Simulation summary

At the PBEsol level, orthorhombic SrCl2 [Pnnm, orthorhombic] (lattice fixed to that of CaCl2) (remark: without LO-TO splitting) shows an ω_max(Γ) of 255 cm⁻¹.

At the SevenNet-0+D3(BJ) (machine-learned potential) level, monoclinic HgZn5S4Se2 [Cm, monoclinic] (remark: without LO-TO splitting) shows an ω_max(Γ) of 287 cm⁻¹.